[r2SCAN] Na3OCl (space group #221): Fröhlich polaron constant α of conduction electrons = 4.19, polaronic binding energy of a conduction electron = 133 meV, electron-polaron mass m_pol = 1.0 mₑ, hole polaron coupling constant (Froehlich alpha) = 13.0, effective LO phonon energy ħω_LO = 30 meV
[r2SCAN] gallium antimonate (space group #65): Fröhlich polaron constant α of conduction electrons = 1.11, polaronic binding energy of a conduction electron = 83 meV, electron-polaron mass m_pol = 0.30 mₑ, hole polaron coupling constant (Froehlich alpha) = 2.66, hole-polaron binding energy E_b = 206 meV, hole-polaron mass m_pol = 2.5 mₑ
[r2SCAN] BaSiN2 (space group #64): Fröhlich polaron constant α of conduction electrons = 2.24, polaronic binding energy of a conduction electron = 119 meV, electron-polaron mass m_pol = 1.4 mₑ, hole polaron coupling constant (Froehlich alpha) = 2.39, hole-polaron binding energy E_b = 125 meV, hole-polaron mass m_pol = 1.5 mₑ
[r2SCAN] kieserite-type MgSeO4·H2O: Fröhlich polaron constant α of conduction electrons = 2.30, polaronic binding energy of a conduction electron = 169 meV, electron-polaron mass m_pol = 0.86 mₑ, hole polaron coupling constant (Froehlich alpha) = 5.87, effective LO phonon energy ħω_LO = 71 meV
[r2SCAN+rVV10 and r2SCAN] KIn(C2O4)2·4H2O (space group #88): Fröhlich polaron constant α of conduction electrons = 12.0, effective LO phonon energy ħω_LO = 49 meV
[r2SCAN+rVV10 and r2SCAN] Sr4As2O (space group #139): Fröhlich polaron constant α of conduction electrons = 1.60, polaronic binding energy of a conduction electron = 39 meV, electron-polaron mass m_pol = 0.39 mₑ, hole polaron coupling constant (Froehlich alpha) = 2.79, hole-polaron binding energy E_b = 69 meV, hole-polaron mass m_pol = 2.3 mₑ
[r2SCAN+rVV10 and r2SCAN] Sr2YAlTe5 (space group #36): Fröhlich polaron constant α of conduction electrons = 1.47, polaronic binding energy of a conduction electron = 26 meV, electron-polaron mass m_pol = 0.57 mₑ, hole polaron coupling constant (Froehlich alpha) = 1.75, hole-polaron binding energy E_b = 32 meV, hole-polaron mass m_pol = 0.93 mₑ
[r2SCAN] CaCuScTe2Se (space group #63): Fröhlich polaron constant α of conduction electrons = 0.994, polaronic binding energy of a conduction electron = 27 meV, electron-polaron mass m_pol = 0.73 mₑ, hole polaron coupling constant (Froehlich alpha) = 0.827, hole-polaron binding energy E_b = 22 meV, hole-polaron mass m_pol = 0.45 mₑ
[r2SCAN+rVV10 and r2SCAN] KAlH4P4O14 (space group #2): Fröhlich polaron constant α of conduction electrons = 2.26, polaronic binding energy of a conduction electron = 195 meV, electron-polaron mass m_pol = 0.82 mₑ, hole polaron coupling constant (Froehlich alpha) = 6.93, effective LO phonon energy ħω_LO = 84 meV
[r2SCAN] Er3CuGeS7 (space group P63): Fröhlich polaron constant α of conduction electrons = 1.24, polaronic binding energy of a conduction electron = 40 meV, electron-polaron mass m_pol = 0.77 mₑ, hole polaron coupling constant (Froehlich alpha) = 1.57, hole-polaron binding energy E_b = 51 meV, hole-polaron mass m_pol = 1.3 mₑ
[r2SCAN] Cd2SnSiP4 (space group #82): Fröhlich polaron constant α of conduction electrons = 0.156, polaronic binding energy of a conduction electron = 6.0 meV, electron-polaron mass m_pol = 0.15 mₑ, hole polaron coupling constant (Froehlich alpha) = 0.316, hole-polaron binding energy E_b = 12 meV, effective LO phonon energy ħω_LO = 38 meV
[r2SCAN+rVV10 and r2SCAN] MgCdSe2 (space group #8): Fröhlich polaron constant α of conduction electrons = 0.609, polaronic binding energy of a conduction electron = 19 meV, electron-polaron mass m_pol = 0.19 mₑ, hole polaron coupling constant (Froehlich alpha) = 1.35, hole-polaron binding energy E_b = 42 meV, effective LO phonon energy ħω_LO = 30 meV